r2SCAN+rVV10 predicts that the reaction MoO2(acac)2 → MoO(acac)2* + O* (MoO2(acac)2 = bis(acetylacetonato)dioxomolybdenum) on bare Mo(110) (1.54 nm² cell) (remark: an unconfirmed saddle; other bonds change too) has a Bader charge of the reacting O atom at the transition state of -1.12 e. r2SCAN+rVV10 predicts that a gain peak (mostly the O-H stretch of OH bonded to Si) in the infrared difference spectrum (after less before, reacting groups only, field normal to the surface, 20 cm-1 line width) of the step O-H* + HfCl4 → O-HfCl3* + HCl on Si(100)-(2×1) surface made up of H–Si–Si–OH dimers with all OH groups on one side of the row (in-plane cell area of 1.2 nm²) (remark: not checked against measurements; this method's intensities are noisy on Si and Ge, and weak ones by twofold or more; the product may have lower forms) has an infrared intensity gained (per cell, as that of one line of the same height) of 1.1 km/mol. LAK on r2SCAN geometries gives an O atom (bonded to 2 In and 1 Ga; 2.52 Å from the defect) at an O vacancy holding one H (charge -1; as H on metal; the missing O was bonded to 2 In and 1 Zn; nearest metals Ga at 1.1 Å, Zn at 1.8 Å, Zn at 2.0 Å, In at 3.3 Å and Zn at 3.4 Å) in amorphous 3:1:1 indium-gallium-zinc oxide (remark: such values missed their lab check; a learned potential made the glass; it may ionize in a larger cell; metals trap two of the electrons, and in HSE06 such forms are almost never as stable as charge +1) a quadrupole coupling C_Q of ¹⁷O of 4.94 MHz. RPBE at r2SCAN's lattice gives a hydrogen interstitial in rhombohedral perovskite LaAlO3 (charge +1, C1 symmetry, local vibrational mode: the highest of 3, mainly a stretch of O-H) (remark: rough, as the stretch pulls hard on its neighbours) a harmonic wavenumber of 3214 cm-1.